Computed values

CaF2(111), ligand transfer F* + HBr → Br* + HF, which hands Br to a top Ca atom (originally bonded to 7 F), 1.52 nm² slab cell
functional: RPBE//r2SCAN+rVV10
remark: r2SCAN+rVV10 missed its lab check on barriers; a barrierless path may exist; a higher saddle may lie on the way; the saddle covers only a later part of the step
activation barrier (from the start of the path): 0.11 eV
transition-state energy (relative to the separated reactants): 0.16 eV

clean β2(2×4) reconstruction of InAs(001), reaction SiH4(g) → SiH3* + H* (dissociative adsorption; SiH3 goes to the As atom and H to the In atom) at a threefold atom at the trench's edge and the dimer atom that it bears (bare In and bare As), in-plane supercell area 2.96 nm²
functional: rev-vdW-DF2//r2SCAN+rVV10
remark: r2SCAN+rVV10 missed its lab check on barriers
activation barrier (from the adsorbed state): 1.26 eV
transition-state energy (relative to the separated reactants): 0.97 eV
reverse barrier: 1.21 eV
overall barrier (largest rise from any state to a later one): 1.26 eV

amorphous SiO2 surface with 1.4 free OH/nm², etch step (*O)2Si(OH)2 + H2O(g) + H2O(g) → (*O)Si(OH)3 + *OH + H2O(g) (H2O breaking the Si-O back bond, with a second H2O as the proton's relay; once the site has reacted with 1 H2O), Si center with Si-O distances of 1.61, 1.62, 1.63 and 1.63 Å before reaction, 1.63 Å bond cleaved, 1.45 nm² simulation cell
functional: HSE06-D3(BJ)//r2SCAN+rVV10
remark: r2SCAN+rVV10 missed its lab check on barriers; one patch of a glass that a learned potential made; one site of one small amorphous model; the barrier may be largely the molecule's release from another site; the surface is metastable, as it has a lower form
activation barrier (from the adsorbed state): 0.99 eV
transition-state energy (relative to the separated reactants): -0.30 eV
reverse barrier (from the adsorbed products): 0.31 eV

GaN(10-10), with one NH2 on each top Ga and one H on each top N, reaction N-H* + Ga(NMe2)3 → N-Ga(NMe2)2* + HNMe2 (first ligand exchange), 0.99 nm² cell
functional: rev-vdW-DF2//r2SCAN+rVV10
remark: r2SCAN+rVV10 missed its lab check on barriers
activation barrier (from the adsorbed state): 0.75 eV
transition-state energy (relative to the separated reactants): -0.33 eV
reverse barrier (from the adsorbed products): 0.25 eV

β-Si3N4(0001) (NH2: 6.0/nm², NH: 6.0/nm²), reaction N-Ti(NMe2)3* + N2H4 → N-Ti(NMe2)2(NHNH2)* + HNMe2 (co-reactant's ligand exchange; following N-H* + Ti(NMe2)4 → N-Ti(NMe2)3* + HNMe2; the grafted Ti is bonded to one NH of the surface), A_cell = 1.50 nm²
functional: r2SCAN+rVV10
remark: this method missed its lab check on barriers
activation barrier (from the adsorbed state): 1.00 eV
transition-state energy (relative to the separated reactants): 0.29 eV
reverse barrier (from the adsorbed products): 0.30 eV
overall barrier (largest rise from any state to a later one, desorption included): 1.00 eV

H-terminated Si(100)-(2×1) (one H per dimer atom), etch step (*Si)2(*SiH)SiH + CF3(g) → (*Si)2(*SiH)Si• + CHF3(g) (CF3• taking H), A_cell = 1.18 nm²
functional: HSE06-D3(BJ)//r2SCAN+rVV10 with a CCSD(T) cluster correction
remark: this method missed its lab check on barriers; semilocal DFT tends to lower or remove radicals' barriers
activation barrier (from the adsorbed state): 0.15 eV
transition-state energy (relative to the separated reactants): 0.03 eV
reverse barrier (from the adsorbed products): 1.47 eV
overall barrier (largest rise from any state to a later one, desorption included): 0.16 eV

hydroxylated monoclinic HfO2(-111) surface with terminal and bridging OH densities of 2.3 and 2.3 nm⁻², respectively, reaction O-H* + VO(OiPr)3 → O-VO(OiPr)2* + iPrOH (first ligand exchange), in-plane supercell area 1.31 nm²
functional: HSE06-D3(BJ)//r2SCAN+rVV10
remark: r2SCAN+rVV10 missed its lab check on barriers
activation barrier (from the adsorbed state): 0.52 eV
transition-state energy (relative to the separated reactants): -2.26 eV

otherwise H-terminated Ge(001)-(2×1), reaction H2O(g) → OH* + H* (dissociative adsorption; OH goes to the Sn atom and H to the Ge atom) at the two atoms of one dimer (bare Ge and bare Sn), in-plane supercell area 2.56 nm²
functional: HSE06-D3(BJ)//r2SCAN+rVV10 with a ωB97M-V cluster correction
remark: r2SCAN+rVV10 missed its lab check on barriers
activation barrier (from the adsorbed state): 1.21 eV
transition-state energy (relative to the separated reactants): 0.57 eV
reverse barrier: 1.64 eV

otherwise bare AlAs(110) surface, reaction H* + H* → H2(g) (recombinative desorption) at two top atoms that face each other across a trough (Al-H and As-H), A_cell = 1.36 nm²
functional: HSE06-D3(BJ)//r2SCAN+rVV10
remark: r2SCAN+rVV10 missed its lab check on barriers
activation barrier: 0.66 eV
reverse barrier (from the adsorbed products): 0.94 eV

otherwise uncovered germanium (001) surface with 2×1 periodicity, reaction CH3* + H* → CH4(g) (recombinative desorption) at facing atoms of two dimer rows (Ge-CH3 and Ge-H), in-plane supercell area 2.56 nm²
functional: HSE06-D3(BJ)//r2SCAN+rVV10
remark: r2SCAN+rVV10 missed its lab check on barriers
activation barrier: 2.07 eV
reverse barrier (from the adsorbed products): 1.85 eV

pristine Pt(111) surface, reaction Ti(NMe2)4 → Ti(NMe2)3* + NMe2* (dissociative adsorption), in-plane supercell area 1.07 nm²
functional: RPBE//r2SCAN+rVV10
remark: r2SCAN+rVV10 missed its lab check on barriers; a higher saddle may lie on the way; its electronic state is in doubt; other bonds change too; the saddle covers only a later part of the step
activation barrier (from the adsorbed state): 0.80 eV
transition-state energy (relative to the separated reactants): 1.44 eV
overall barrier (largest rise from any state to a later one): 1.44 eV

diamond(110) that is otherwise H-covered, reaction C2H2(g) → C2H2* (addition to dangling bonds; one C atom bonds to the bare site) at a bare C atom, hydrogen attached to an adjacent carbon atom, in-plane cell area 1.07 nm²
functional: RPBE//r2SCAN+rVV10
remark: r2SCAN+rVV10 missed its lab check on barriers
activation barrier (from the adsorbed state): 0.77 eV
transition-state energy (relative to the separated reactants): 0.81 eV
reverse barrier: 0.47 eV
overall barrier (largest rise from any state to a later one): 0.81 eV

hydroxylated α-Al2O3 (0001) with a bridging OH density of 15.3 nm⁻², reaction O-H* + LaCp3 → O-La(C5H5)2* + CpH (first ligand exchange), A_cell = 1.37 nm²
functional: r2SCAN+rVV10
remark: this method missed its lab check on barriers
activation barrier (from the adsorbed state): 1.39 eV
transition-state energy (relative to the separated reactants): -0.08 eV
reverse barrier (from the adsorbed products): 1.01 eV
overall barrier (largest rise from any state to a later one, desorption included): 1.39 eV

amorphous-phase Si2N2O, reaction Si-O + H2S → Si-SH + H-O of one molecule with one Si-O bond, at the bond giving the lowest saddle point located
functional: PBE0-D3(BJ) on r2SCAN+rVV10 geometries
remark: barely checked against measurements; a learned potential made the glass; probably about 0.2 eV too low, to judge by coupled cluster on molecules; the attacked bond doesn't fully break
activation barrier (from the molecule's lowest state beside the bond): 0.60 eV

otherwise bare Si(001)-2×1 with a single-atomic-layer Ge termination, reaction SiHCl* → SiCl* + H* (decomposition of an adsorbed fragment; the group's H moves to a surface Ge atom that is bonded to its site) bridging neighbouring atoms of two dimers in one row (Ge and Ge), in-plane supercell area 2.36 nm²
functional: r2SCAN+rVV10
remark: this method missed its lab check on barriers; the reference surface relaxed to a lower form
activation barrier: 0.99 eV

(110) NiAl with 1.1 Br nm⁻² on its terrace, etch step *Ni + *Br → NiBr(g) (the Ni is an adatom, and takes Br from the terrace), 0.92 nm² slab cell
functional: r2SCAN+rVV10
remark: not checked against measurements; another form of the site takes a further ligand with no barrier
activation barrier: 0.08 eV
reverse barrier (from the adsorbed products): 0.42 eV